First-principles data

crystal	case	functional	remark	result
amorphous In-Ga-Zn-O (In:Ga:Zn = 1:3:2)	O atom (bonded to 2 Ga and 1 Zn at 1.92 to 2.00 Å), melt-quench model no. 2, without defects	r²SCAN with semicore states	such values missed their lab check; a learned potential made the glass	nuclear quadrupole coupling constant C_Q of ¹⁷O 3.82 MHz
fivefold-coordinated site on GaF3(01-12)	reaction Ga* + 3 F* + NH3(g) → Ga vacancy + GaF3(NH3)(g) at a top Ga atom (originally bonded to 5 F), surface area of 2.01 nm² per cell	HSE06-D3(BJ)//r²SCAN+rVV10	not checked against measurements	ΔE_overall per atom removed 2.58 eV
amorphous InGaZnO4 of low density (4.75 g/cm³)	O atom (bonded to 2 In and 1 Ga; 3.90 Å from the defect) at an O vacancy (charge +2; the missing O was bonded to 3 In; nearest metals In at 2.4 Å, In at 2.6 Å, In at 2.9 Å, Zn at 3.1 Å and In at 4.0 Å)	LAK on r²SCAN geometries	such values missed their lab check; a learned potential made the glass	nuclear quadrupole coupling constant C_Q of ¹⁷O 3.74 MHz
gas-phase dissociation MoCp2Cl2⁺ → MoCpCl2⁺ + Cp	-	ωB97M-V//ωB97X-D3(BJ)	not checked against measurements	fragmentation energy at 0 K 3.23 eV
hydrolysis of the Si–Ge bond in the SiGe cluster model SiH(GeH3)(OH)-GeH3 by H2O in aqueous solution	in neat water with 3 additional explicit waters, direct route without adduct formation	LC-ωPBE-D3(BJ)/SMD//B3LYP-D4	this method missed its lab check; the change with temperature is unreliable; ωB97M-V's barriers for Ge and SiGe are far above those from measured etch rates	log10 of the per-bond transition state theory rate in s⁻¹ at 80 °C in pure H2O -3.0; log10 of the per-bond transition state theory rate in s⁻¹ at 160 °C in pure H2O -1.6
Cu2O(100) with bridging OH at an areal density of 5.6/nm², standing in for copper's native oxide	HfCl4 adsorbed on a full inhibitor layer of butylphosphonic acid (bound by BuPO3H2 + OH* → PC4H10O3* + H2O; 5.6 per nm²), less one molecule per cell,, 10 Pa gas pressure, 1.43 nm² cell	transition-state theory on optB88-vdW//r²SCAN+rVV10	not checked against measurements; the adsorbed precursor has a lower state, perhaps behind a barrier; the reference layer relaxed to a lower form; with estimated vibrations	log10 of the equilibrium site occupancy (fraction of sites) by the intact molecule at 250 °C, neglecting reactions -6.8
bilayer In2S3 in the α-In2Se3 structure with oppositely polarized layers (octahedral sides inward, AbBcA BaCcB stacking)	bottom-up stacking notation, uppercase anions, clamped-ion calculation in an external out-of-plane field D/ε0 (up is positive)	rev-vdW-DF2	not checked against measurements	calculated Eg at -2 V/nm 0.808 eV; calculated Eg at -1 V/nm 0.866 eV; calculated Eg at -0.4 V/nm 0.887 eV; calculated Eg at 0 V/nm 0.891 eV; calculated Eg at 0.4 V/nm 0.887 eV; calculated Eg at 1 V/nm 0.868 eV
polar orthorhombic (Pca21) ZrO2 with La on 6.25% of the cation sites and Nb on 6.25% of the cation sites	(001)-oriented film, ε = 0% (biaxial), one Zr28La2Nb2O64 special quasirandom structure, monodomain, x1 along the long cell axis, x3 along P referenced to fluorite	LDA	not checked against measurements	elastic tensor component C11 371 GPa; elastic tensor component C22 383 GPa; elastic tensor component C33 355 GPa; elastic tensor component C23 136 GPa; elastic tensor component C13 124 GPa; elastic tensor component C12 157 GPa